Calculated properties

1. interstitial oxygen close to the interface of m-HfO2(001) with amorphous SiO2, in a-SiO2, 5.2 Å from interface 2, nearest neighbours 1 O + 2 Si (q = +1) and 2 Si (q = -2): HISS (remark: one site in one model; the defect moves or rebonds away from this site; not converged with the cell's size; the same calculation in HSE06 missed its lab check) effective correlation energy U_eff at charge state -1 -1.10 eV
2. amorphous In-Zn oxide (In:Zn = 1:2), O atom (bonded to 1 In and 3 Zn; 3.85 Å from the defect) at interstitial H (charge -1; as H on metal; nearest metals Zn at 1.6 Å, Zn at 1.9 Å, In at 2.2 Å, Zn at 3.0 Å and In at 3.4 Å): LAK on r2SCAN geometries (remark: such values missed their lab check; a learned potential made the glass; usually not the lowest form at this charge) C_Q (e²qQ/h) of ¹⁷O 1.46 MHz
3. O3 adsorbate on a clean TiO2(001) substrate (anatase phase), adsorbed as the whole molecule, 0.78 per square nanometre: r2SCAN+rVV10 (remark: the real surface's reconstruction is left out; the surface is metastable, as it has a lower form; at best metastable, as a reacted form is lower in r2SCAN+rVV10; a bond of the surface opens) E_ad (negative values indicate attraction to the surface) -1.43 eV
4. gaseous ReOF, name: fluorooxorhenium: G0W0@ωB97X-D3(BJ)//ωB97X-D3(BJ) (remark: not checked against measurements) ionization energy of occupied level 1, counted from the highest, degenerate levels grouped 8.6 eV, ionization energy of occupied level 2, counted from the highest, degenerate levels grouped 9.6 eV, ionization energy of occupied level 3, counted from the highest, degenerate levels grouped 10.6 eV, ionization energy of occupied level 4, counted from the highest, degenerate levels grouped 13.8 eV, ionization energy of occupied level 5, counted from the highest, degenerate levels grouped 14.1 eV, ionization energy of occupied level 6, counted from the highest, degenerate levels grouped 14.1 eV
5. MoSi2 (space group I4/mmm, #139), cleavage along a (001) plane doped with Al at Si sites, C11b-type structure, Al coverage 2.44 nm⁻² (1 per 4 in-plane primitive cells), neutral supercell, cut across a 1.33 Å interplanar gap, both faces Si-terminated: r2SCAN unrelaxed separation energy at an opening displacement of 0.25 Å 0.369 J m⁻², unrelaxed separation energy at an opening displacement of 0.45 Å 0.961 J m⁻², unrelaxed separation energy at an opening displacement of 0.61 Å 1.495 J m⁻², unrelaxed separation energy at an opening displacement of 0.65 Å 1.629 J m⁻², unrelaxed separation energy at an opening displacement of 0.9 Å 2.443 J m⁻², unrelaxed separation energy at an opening displacement of 1.4 Å 3.706 J m⁻²
6. amorphous In-Zn mixed oxide with a molar In-to-Zn ratio of 1:3, O atom (bonded to 4 Zn; 3.06 Å from the defect) at an O vacancy holding one H (charge +1; as H on metal; the missing O was bonded to 1 In and 3 Zn; nearest metals In at 1.8 Å, Zn at 2.1 Å, Zn at 2.2 Å, Zn at 2.2 Å and In at 3.3 Å): LAK on r2SCAN geometries (remark: such values missed their lab check; a learned potential made the glass) C_Q (e²qQ/h) of ¹⁷O -2.05 MHz
7. clean Ti(0001), C atom (in C3H7Si; bonded to 3 H and Si) of reacted SiMe3Cl (split into C3H7Si (on Ti), 2 × H (on Ti) and Cl (on Ti)), surface coverage 0.84 nm⁻²: r2SCAN ΔSCF on r2SCAN+rVV10 geometries (remark: not checked against measurements; other products may be lower) work-function-corrected C 1s BE shift (adsorbate-free surface Φ added) relative to C bonded to 3 H and Si in gas-phase TMSCl -1.16 eV, initial-state part of the C 1s shift (relative to C bonded to 3 H and Si in gaseous SiMe3Cl, after adding the adsorbate-free surface's work function) 0.96 eV, final-state (screening) part of the C 1s shift (relative to C bonded to 3 H and Si in gaseous SiMe3Cl, after adding the adsorbate-free surface's work function) -2.12 eV
8. hydroxylated α-cristobalite SiO2(101) (single silanols, 4.9 OH/nm²), C atom (bonded to 3 H and C; one of 3 alike) of intact adsorbed Sc(MeCp)3, surface coverage 0.61 nm⁻²: r2SCAN on r2SCAN+rVV10 geometries (remark: partly dissociated, with a bond stretched by over 18%) Bader effective charge of carbon in the ground state 0.04 e, net Bader charge of the core-ionized carbon atom, core-hole charge included -1.12 e, change in adsorbate Bader electron population from the ground state to the core-hole state (overestimates electron transfer) 0.06, highest minus lowest initial-state C 1s core-level shift (CLS) among like atoms 0.38 eV
9. wurtzite AlN (space group P63mc, #186), complex of a missing nitrogen atom and zinc substituting for aluminum, charge -1, spin 1/2, about Cs symmetry, nucleus: Zn with 3 N at 2.03 to 2.09 Å, part of the defect, 2.86 Å from the atom with the most spin: PBEsol on HSE06 geometries ⁶⁷Zn quadrupolar coupling constant C_Q 12.8 MHz, spin density integrated over the atom's Voronoi cell 0.083 electrons
10. clean Al(111), ordered monolayer of the amine C8H19N (R-NH2 → RNH2*, R = octyl): BEEF-vdW on rev-vdW-DF2 geometries (remark: this kind of calculation missed its lab check) surface coverage that minimizes the energy per molecule (out of 3.63, 4.15 and 4.84) 3.63 molecules/nm²
11. monoclinic HfO2, complex of tungsten substituting for hafnium and scandium substituting for hafnium, charge 0, spin 1/2, about C1 symmetry, nucleus: O with 1 W at 1.98 Å, 1 Hf at 2.06 Å and 1 Sc at 2.09 Å, 1.98 Å from the atom with the most spin: r2SCAN on HSE06 geometries (remark: in a test radical the isotropic part was over 25% off the all-electron value) ¹⁷O isotropic hyperfine coupling constant -2.21 MHz, axial component of the ¹⁷O hyperfine tensor, (A∥ − A_iso)/2 -4.37 MHz
12. 3C-CSi, titanium substituting for carbon, q = +1, S = 1/2, Ti displaced into an interstitial-vacancy-like configuration, without electron-phonon scattering: PBEsol (partly with r2SCAN force constants) + T-matrix and Boltzmann transport (remark: the same calculation in r2SCAN missed its lab check on dopants that give free carriers; the defect's scattering is probably a little low; leaves out scattering by the defect's spin or reorientation; may not be converged in the phonon mesh; from a small supercell, whose images affect the defect strongly; sensitive to a small gap between the defect's levels) defect concentration for a 10% reduction in lattice thermal conductivity at 300 K 2.1e+18 per cm³, defect concentration for a 50% reduction in lattice thermal conductivity at 300 K 3.6e+19 per cm³
13. amorphous Ga-Zn mixed oxide with a molar Ga-to-Zn ratio of 2:1, O atom (bonded to 2 Ga and 1 Zn at 1.80 to 1.97 Å), defect-free, melt-quenched sample 4: HSE06 on r2SCAN geometries (remark: such values missed their lab check; a learned potential made the glass) C_Q (e²qQ/h) of ¹⁷O 5.40 MHz
14. Si (space group Fd-3m), Cu on Si's site at the 90° Shockley partial, Burgers vector 1/6⟨112⟩, line along ⟨110⟩, glide plane (111), core structure: glide set, with the double-period reconstruction, one defect per 15.4 Å of line: r2SCAN nearest-neighbor distance of Cu at the dislocation core, charge state -1 2.27 angstrom, net atomic charge of Cu at the dislocation core from Löwdin population analysis, charge state -1 0.77 e, distance from the dislocation core center to the most stable site, q = -1 0.9 angstrom, excess Voronoi volume of its most stable site in the clean dislocation core, for charge state -1 2.3 %
15. cubic Y2O3 (space group Ia-3), vacancy of O next to a vacancy of Y, charge 0, spin 1/2, on the Y site with 6 O at a mean 2.28 Å, about C1 symmetry, nucleus: O with 4 Y at 2.28 to 2.32 Å, 2.81 Å from the atom with the most spin: HSE06 (remark: this charge is never the stable one) ¹⁷O principal hyperfine coupling constant (smallest in magnitude) -2.93 MHz, ¹⁷O principal hyperfine coupling constant (middle by magnitude) -3.03 MHz, ¹⁷O principal hyperfine coupling constant (largest in magnitude) -34.5 MHz, core correction A_1c to the ¹⁷O Fermi-contact hyperfine coupling 8.86 MHz
16. diamond(111), with one H on each top C atom, N atom (in C6H18HfN3; bonded to 2 C and Hf; one of 3 alike) of the adsorbed product of the step C-H* + Hf(NMe2)4 → C-Hf(NMe2)3* + HNMe2, coverage 1.14 per nm²: r2SCAN+rVV10 (remark: the product may have lower forms) N-C bond distance 1.45 angstrom, N-Hf bond distance 2.03 angstrom, height h above the top non-H atom of the adsorbate-free slab 3.4 angstrom
17. Cu (space group Fm-3m, #225), Ge impurity on the (111) surface, close-packed A step (square microfacet), unreconstructed vicinal (557) surface, terrace width 12.4 Å, one Ge per 7.6 Å of step length: RPBE on rescaled PBEsol geometries (remark: the same calculation in r2SCAN+rVV10 missed its lab check; sensitive to the k-mesh) terrace-to-step segregation energy (lowest-energy site on each, positive for enrichment at steps) 0.11 eV, shift in step-edge energy per unit length for terrace-to-step transfer of germanium -14 meV/Å, log₁₀ of the step/terrace Boltzmann population ratio per site at 25 °C (lowest-energy site of each, dilute limit) 1.9, log₁₀ of the step/terrace Boltzmann population ratio per site at 200 °C (lowest-energy site of each, dilute limit) 1.2, log₁₀ of the step/terrace Boltzmann population ratio per site at 400 °C (lowest-energy site of each, dilute limit) 0.8
18. clean Ta(110), Si atom (bonded to 3 C and Cl) of intact adsorbed SiMe3Cl, surface coverage 0.81 nm⁻²: r2SCAN ΔSCF on r2SCAN+rVV10 geometries (remark: not checked against measurements; at best metastable, as a reacted form is lower) initial-state part of the Si 2p3/2 shift (relative to Si bonded to 3 C and Cl in gaseous SiMe3Cl, after adding the adsorbate-free surface's work function) 2.17 eV
19. Ir(CH3NC(CH3)NCH2)(CO)2 adsorbed on Ir(111) precovered with 6.2 CN per nm², A = 1.61 nm²: RPBE//rev-vdW-DF2 (remark: the same calculation in rev-vdW-DF2 missed its lab check on clean surfaces; the layer rearranges into a higher form than its reference, and a lower one may exist; the search may have missed a lower arrangement of the layer) formation energy relative to Ir(s), CH4(g), NH3(g), H2O(g) and H2(g) 9.70 eV
20. H2/Rh(211) with 2.2 acac nm⁻² preadsorbed, 1.78 nm² cell, acac: acetylacetonate: optB88-vdW//rev-vdW-DF2 (remark: the same calculation in rev-vdW-DF2 missed its lab check on clean surfaces; it may split as it lands) adsorption energy, with more negative values meaning stronger binding -0.14 eV
21. clean W(100), one impact of a neutral 25 eV He atom, 0° incidence along the surface normal, b = 1.86 Å and b = 1.91 Å for two top-layer W atoms, T_s = 0 K, when the projectile feels the largest force: r2SCAN+rVV10 on r2SCAN geometries (remark: not checked against measurements; one trajectory, not a mean) potential energy relative to the slab at rest and the projectile at infinity 22.28 eV
22. outward diffusion of Cl at the Si-terminated IrSi(011) surface, axes b < a < c, 1.3 Cl atoms/nm², from its most stable site up to 2.15 Å deep to that on the surface: RPBE on rescaled rev-vdW-DF2 geometries (remark: not checked against measurements; a host atom moved far off its site; metastable, as a structure with a displaced host atom lies over 1 eV lower; a whole plane shifted sideways, so it may depend on the slab's size; a lower minimum on the inner side makes the barrier from there higher; the saddle leads to a state with a displaced host atom; not the effective barrier, as the route passes a lower minimum that would trap the atom) energy of the saddle point relative to the starting site, without zero-point energy 0.38 eV
23. B2Hf (space group P6/mmm, #191), one H atom captured by the Hf monovacancy, H coordinated by 1 B, vacancy formation energy included, H referenced to H2 gas and removed Hf to elemental Hf: PBEsol on rescaled r2SCAN geometries (remark: not checked against measurements) solution energy E_sol excluding zero-point energy 5.31 eV, energy of dissolution (r2SCAN ZPVE included) 5.41 eV
24. NiSi2 (space group Fm-3m, #225), He_i migration, along the migration path, He displaces a host Si atom and occupies its site: r2SCAN+rVV10 on rescaled r2SCAN geometries (remark: not checked against measurements; a lower path may have been missed) migration energy for three-dimensional diffusion excluding zero-point energy 3.45 eV, energy barrier to diffusion in 3D with zero-point vibrational energy from r2SCAN 3.41 eV